| crystal | symmetry | case | theory | remark | E_f [eV] |
|---|---|---|---|---|---|
| CdZn3O4 | P21 | neutral Cd interstitial, 32-atom cell, from the pure elements | SevenNet-0 (machine-learned potential) | - | 2.10 |
| Pb8S5SeTe2 | P2/m | Se_Pb⁰ (next to 4 S and 2 Te), 32 atoms per supercell, pure elements as reference | LDA | doubtful: it includes the strain energy of another functional's geometry | 1.86 |
| ZrIr7 | Fm-3m | neutral H interstitial, 32-atom cell, Ir-rich | vdW-DF-cx | doubtful: it includes the strain energy of another functional's geometry | 0.44 |
| In2Ga2S3Se | R3m | neutral S vacancy (site 2 of 3), 32-atom cell, from the pure elements | HSE06+D3(BJ) | doubtful: it includes the strain energy of another functional's geometry | 2.81 |